{"compound": "gaseous TeH(NEtMe)", "system": "name: (ethylmethylamido)hydridotellurium", "method": "ωB97M-V//ωB97X-D3(BJ)", "weight of Te-centered 5p orbitals in the vertical-ionization hole orbital [%]": 96, "RMS radius of the vertically ionized orbital [Å]": 1.6}
{"compound": "gaseous Te(SiH3)2", "system": "name: bis(silyl)tellurium", "method": "ωB97M-V//ωB97X-D3(BJ)", "weight of Te-centered 5p orbitals in the vertical-ionization hole orbital [%]": 90, "weight of H-centered 1s orbitals in the vertical-ionization hole orbital [%]": 9, "RMS radius of the vertically ionized orbital [Å]": 1.8}